Calculated properties

4H-carborundum (No. 186), lead atom occupying a silicon lattice site, 2b site, CN = 4 (C), d_avg = 1.89 Å by DD-RSH-CAM => nearest-neighbour distance d_NN of Pb (neighbour: C), charge 0 2.15 angstrom, magnitude of the Pb displacement from its lattice site for defect charge 0 0.01 angstrom
water-solvated [Zr(C5H7O2)(OH)3(H2O)] complex, distorted octahedral, singlet, ligand bound by 2 carbonyl O; ligand, in any protonation state: acetylacetonate by B3LYP-D4/C-PCM with no outer waters => maximum harmonic frequency ω_max 3845 cm^-1
α-cristobalite SiO2(101) with 4.9 single silanols per nm², C atom (in C6H18HfMgN3O; bonded to 3 H and N; one of 6 alike) of the adsorbed product of the step Mg-O-H* + Hf(NMe2)4 → Mg-O-Hf(NMe2)3* + HNMe2 (earlier: MgCp2 binds at O-H and loses Cp as CpH, then H2O replaces the grafted group's Cp with OH, releasing CpH), coverage 0.61 per nm² by HSE06 ΔSCF on r2SCAN+rVV10 geometries (remark: its lab check passed, but had no case like this; the product may have lower forms) => C 1s core ionization energy (relative to the vacuum level of the surface with no adsorbate, calibrated using one experimental peak) 291.48 eV
L12 ZrRh3 by LAK (remark: not checked against measurements) => ρ₀λ figure of merit in the constant-mean-free-path approximation 7.41 ×10⁻¹⁶ Ω m²
interstitial Zn atom in Si-rich hydrogenated amorphous silicon nitride (a-SiN:H) containing 13 at.% H, charge state 0, ground-state site in each structural model, averaged over models by r2SCAN+rVV10 on r2SCAN geometries (remark: not checked against measurements; the glass is a bond-switching model) => solution energy referenced to bulk Zn 0.81 eV, solution energy with a gas-phase Zn atom as reference -0.88 eV
La in place of Zr paired with a vacancy of O at the 180° domain wall on (010) in polar orthorhombic (Pca21) ZrO2, with the tetragonal pattern reversed and the polar layers in register, which is locally Pbca, charge +1, defect at (0, 0, 0) and (-0.25, -0.25, -0.25) of the non-polar parent's cell, 3-fold O site, one defect per 54 Å² of wall by r2SCAN+rVV10 (remark: the defect changes its form as the wall passes) => distance from La to its nearest bonded neighbor at the lowest-energy domain-wall site 2.32 angstrom, QTAIM (Bader) net charge of La at its lowest-energy position at the domain wall 2.15 e, smallest La bond length, lower-energy domain 2.33 angstrom, q_Bader(La) in the preferred domain 2.15 e
Hf(NEtMe)4 adsorbed on amorphous InGaZnO4 with 6.9 OH per nm², coverage 0.43 × 10¹⁴ cm⁻², molecular state by r2SCAN+rVV10 (remark: one small patch, and a learned potential made the glass; the surface is metastable, as it has a lower form; at best metastable, as a reacted form is lower in r2SCAN+rVV10) => net QTAIM charge of the adsorbate 0.18 e, E_vac(after adsorption) − E_vac(before adsorption) -0.27 eV
the gas-phase silylation MoOF4 + SiH4 → MoO(SiH3)F3 + HF by PW6B95-D3(BJ)//ωB97X-D3(BJ) (remark: not checked against measurements) => molar reaction enthalpy Δ_rH at T = 298 K 87.3 kJ mol⁻¹
gaseous SiH3OO⁻, singlet, rearranged, anion of: silylperoxyl radical by ωB97X-D3(BJ) => minimum internuclear distance r_min(Si–H) 1.513 angstrom, minimum internuclear distance r_min(Si–O) 1.680 angstrom, O–O distance 1.527 angstrom
one Zn atom on free-standing pristine monolayer 1H-WSe2, at the transition state for passing through by r2SCAN+rVV10 => E_def(sheet) 6.42 eV
aqueous [Au(OH)4]⁻, square planar, singlet by ωB97M-V/SMD//B3LYP-D4 with no outer waters => Au IAO atomic charge 1.44 e, mean q_IAO per OH ligand -0.61 e, most positive H atomic charge (IAO) 0.387 e
aqueous conversion of [MoO2(C4H4O6)(OH)(H2O)]⁻ (distorted octahedral, singlet, ligand bound by 1 alcohol O and 1 carboxyl O, protonated at alcohol O and carboxyl O) to [MoO2(C4H4O6)(OH)]⁻ (octahedral, singlet, ligand bound by 1 alcohol O and 2 carboxyl O, protonated at alcohol O and carboxyl O), balanced by liquid water; ligand, in any protonation state: L-tartrate by PBE0-D3(BJ)/SMD//B3LYP-D4 with no outer waters (remark: not checked against measurements) => change in standard Gibbs free energy at 25 °C -3.3 kJ mol⁻¹
initially bare TiN(100), then modified (N replaced by 3 F: 1.4 per nm²), recoil ejection of F from the surface, PKA: outermost F with 1 F–Ti bond to the surface, direction: outward normal, cell: 0.71 nm², temperature: 0 K by r2SCAN molecular dynamics (remark: not checked against measurements; the fragment may still share charge with the slab where its flight was stopped) => est. post-escape outward K.E. of F (recoil energy 6.491 eV) 0.23 eV
Ta_3/β-Mo2N(001) (bare surface), lowest-energy structure found, unreacted with the surface by RPBE (remark: the same calculation in r2SCAN+rVV10 missed its lab check; rests on an intact structure that is metastable against reacting with the surface) => per-atom dissociation energy of the supported cluster into isolated adatoms 0.52 eV, E_detach (one atom to an isolated adatom) 1.01 eV, energy per atom relative to the bulk metal 1.55 eV, binding energy per atom relative to free atoms (positive = bound) 5.92 eV
reaction [Zr(OH)4(H2O)2] + HNO2 ⇌ [Zr(NO2)(OH)3(H2O)2] + H2O in aqueous solution, ligand, in any protonation state: nitrite by PBE0-D3(BJ)/SMD//B3LYP-D4 with 12 explicit outer waters (remark: not checked against measurements, and ωB97M-V/SMD's mean absolute error on binding constants is 1.8 log units) => decadic logarithm of K_eq at 25 °C 3.8
protonolysis reaction MoCl5 + (CH3)2NNH2 → Mo(CH3N(CH3)NH)Cl4 + HCl in the gas phase by PW6B95-D3(BJ)//ωB97X-D3(BJ) (remark: the same calculation in ωB97M-V missed its lab check on transition metals' reaction enthalpies) => molar reaction enthalpy Δ_rH at T = 298 K -68.1 kJ mol⁻¹
single Ir atom adsorbed on Ru(0001) by RPBE (remark: the same calculation in r2SCAN+rVV10 missed its lab check on metal adatoms) => energy change on adsorbing an isolated atom on the surface (negative if bound) -5.426 eV
HBr on the hydroxylated (-111) facet of monoclinic-phase HfO2 bearing both terminal (2.3 nm⁻²) and bridging (2.3 nm⁻²) OH, coverage 0.76 × 10¹⁴ cm⁻², molecular state by RPBE-D3//r2SCAN+rVV10 (remark: not checked against measurements; at best metastable, as a reacted form is lower in r2SCAN+rVV10) => energy of adsorption, negative when adsorption is favorable -0.50 eV
gas-phase DEA reaction WF4Cl + e⁻ → WF4 + Cl⁻ by r2SCAN-D4//ωB97X-D3(BJ) (remark: not checked against measurements) => minimum energy thermochemically required for the reaction at 0 K -0.08 eV
Ti (P63/mmc), Mo on Ti's site at the I2 stacking fault on (0001) by DFT-r2SCAN (remark: not checked against measurements; a lower structure may be missing) => ΔE_seg (site adjacent to the fault plane, nearest position, negative = segregation favored) -0.254 eV
neutral Ni atom interacting with a neutral Ge atom in vacuum, lowest state found, referenced to the free atoms by scalar-relativistic Hartree-Fock (remark: not checked against measurements) => pair interaction energy at an interatomic distance of 0.6 Å 776.2 eV, pair interaction energy at an interatomic distance of 0.7 Å 456.5 eV, pair interaction energy at an interatomic distance of 0.8 Å 272.0 eV, pair interaction energy at an interatomic distance of 0.9 Å 165.4 eV, pair interaction energy at an interatomic distance of 1 Å 99.62 eV, pair interaction energy at an interatomic distance of 1.1 Å 61.58 eV
orthorhombic nickel monosilicide (No. 62), vanadium atom occupying a nickel lattice site by DFT-PBEsol (remark: not checked against measurements) => defect formation energy relative to the lowest-energy V site at the Ni-rich limit where a native defect becomes spontaneous 0.70 eV, defect formation energy relative to the lowest-energy V site at the Si-rich limit where a native defect becomes spontaneous 0.00 eV, ΔE_f relative to the most stable V site (midpoint chemical potentials) 0.00 eV
the reaction Ta(CH3O)(NH)* + H* → Ta(NH)* + CH3OH* on N-terminated ε-TaN(10-11) by rev-vdW-DF2 (remark: this method puts whole depositions too far uphill) => reaction energy E_rxn, non-interacting separate adsorbates 1.99 eV
V_O with added Cl near the a-SiO2/a-InGaZnO4 interface, 0.7 Å from interface 2 on the amorphous InGaZnO4 side by DFT-HSE06 (remark: one site in one model; shallow levels aren't counted) => most stable charge state over the full E_F range of the a-InGaZnO4 bandgap 1 e